DFT results

hexagonal BaFeSn intermetallic [P63/mmc, #194] / r²SCAN / volume 31.9 Å³/atom